Calculated properties

ordered Ba0.5Ca0.5F2 (space group R-3m, rhombohedral), (11-20)-oriented surface, 10.3 Å thick layer | PW91 (remark: doubtful: it includes the strain energy of another functional's geometry) | surface energy: 0.3 J/m2